DFT results

Crystal  Space group  System  Theory  Remark  Result
Cu₂HgSiSeS₃  No. 8  (110) surface plane  band alignment (HSE06, as a correction to r²SCAN+rVV10)  about 0.4 eV more on a face of like energy; a learned potential puts a cut that couldn't be used 0.12 J/m² lower  VBM offset below the O₂/H₂O redox level at pH 7 (HSE06) 0.28 eV
Ca₅In₂Sb₆  No. 55  (110) surface plane  band alignment (HSE06, as a correction to r²SCAN+rVV10)  about 1.0 eV more on a face of like energy  VBM offset below the O₂/H₂O redox level at pH 7 (HSE06) -1.74 eV; min(HER margin, OER margin) at pH = 7 (HSE06, most stable surface) -1.74 eV